Simulation summary

crystal  case  theory  remark  result
β-Si3N4(0001) with 6.0 OH and 6.0 NH per nm², carrying the product of Ru(chd)(CO)3 → Ru(chd)(CO)2* + CO  H2 adsorbed, 10 Pa gas pressure, 1.50 nm² cell  transition-state theory on rev-vdW-DF2//r2SCAN+rVV10  not checked against measurements; the reference surface relaxed to a lower form; the slab has a lower form  log₁₀ of the equilibrium fractional surface coverage of the undissociated molecule at 250 °C, reactions excluded -7.9
clean W(110)  triisobutylaluminium adsorbed on a full inhibitor layer of (dimethylamino)trimethylsilane (bound by SiMe3(NMe2) → SiC5H14N* + ½ H2; 2.0 per nm²), less one molecule per cell,, 10 Pa gas pressure, 1.48 nm² cell  transition-state theory on optB88-vdW//r2SCAN+rVV10  not checked against measurements; with estimated vibrations  log₁₀ of the equilibrium fractional surface coverage of the undissociated molecule at 250 °C, reactions excluded 0.0
bare TiN(100)  (ethylcyclopentadienyl)(pyrrolyl)ruthenium adsorbed on a full inhibitor layer of acetic acid (bound by AcOH → C2H3O2* + ½ H2; 5.6 per nm²), less one molecule per cell,, 1.78 nm² cell, gas at 10 Pa  transition-state theory on optB88-vdW//r2SCAN+rVV10  not checked against measurements; its electronic state is in doubt; with estimated vibrations  log₁₀ of the equilibrium fractional surface coverage of the undissociated molecule at 250 °C, reactions excluded -0.1
amorphous HfO2 with 6.7 OH/nm²  diethylzinc adsorbed on a full inhibitor layer of aniline (bound by aniline + OH* → C6H6N* + H2O; 4.2 per nm²), 10 Pa gas pressure, 1.19 nm² cell  transition-state theory on HSE06-D3(BJ)//r2SCAN+rVV10  not checked against measurements; one patch of a glass that a learned potential made; with estimated vibrations  log₁₀ of the equilibrium fractional surface coverage of the undissociated molecule at 250 °C, reactions excluded -7.8
amorphous Al2O3 with 7.2 OH/nm²  MoF6 adsorbed on a full inhibitor layer of acetic acid (bound by AcOH + OH* → C2H3O2* + H2O; 5.4 per nm²), 10 Pa gas pressure, 1.11 nm² cell  transition-state theory on optB88-vdW//r2SCAN+rVV10  not checked against measurements; one patch of a glass that a learned potential made; the inhibitors move aside, over an unknown barrier; the reference layer relaxed to a lower form; the slab has a lower form; with estimated vibrations  log₁₀ of the equilibrium fractional surface coverage of the undissociated molecule at 400 °C, reactions excluded -10.2
methylated amorphous SiO2 (a model of SiOCH), with 2.8 Si-CH3 and 1.4 OH per nm², carrying the product of O-H* + Mo(cht)(CO)3 → O-Mo(CO)3(cht·H)*  H2 adsorbed, 1.45 nm² cell, gas at 10 Pa  transition-state theory on ωB97M-V//r2SCAN+rVV10  not checked against measurements; one patch of a glass that a learned potential made; the precursor's own reaction is doubtful; the slab may have a lower form  log₁₀ of the equilibrium fractional surface coverage of the undissociated molecule at 250 °C, reactions excluded -7.7
clean Ru(0001)  bis(ethylcyclopentadienyl)ruthenium adsorbed on a full inhibitor layer of imidazole (bound by imidazole → C3H3N2* + ½ H2; 4.4 per nm²), 10 Pa gas pressure, 1.57 nm² cell  transition-state theory on r2SCAN+rVV10  not checked against measurements; with estimated vibrations  log₁₀ of the equilibrium fractional surface coverage of the undissociated molecule at 250 °C, reactions excluded -8.9
clean Cu(100)  bis(ethylcyclopentadienyl)ruthenium adsorbed, 10 Pa gas pressure, 1.01 nm² cell  transition-state theory on r2SCAN+rVV10  crowded by its periodic images  log₁₀ of the equilibrium fractional surface coverage of the undissociated molecule at 250 °C, reactions excluded -2.0
Mo(110) surface covered by half a monolayer of oxygen on triply coordinated sites in a (2×1) pattern  bis(cyclopentadienyl)ruthenium adsorbed, 10 Pa gas pressure, 1.12 nm² cell  transition-state theory on rev-vdW-DF2//r2SCAN+rVV10  not checked against measurements  log₁₀ of the equilibrium fractional surface coverage of the undissociated molecule at 250 °C, reactions excluded -6.6
hydroxylated monoclinic ZrO2 (-111) surface with a bridging OH density of 4.5 nm⁻²  HfCl4 adsorbed on a full inhibitor layer of acetic acid (bound by AcOH + OH* → C2H3O2* + H2O; 4.5 per nm²), 10 Pa gas pressure, 1.33 nm² cell  transition-state theory on HSE06-D3(BJ)//r2SCAN+rVV10  not checked against measurements; the adsorbed precursor has a lower state, perhaps behind a barrier; with estimated vibrations  log₁₀ of the equilibrium fractional surface coverage of the undissociated molecule at 250 °C, reactions excluded 0.0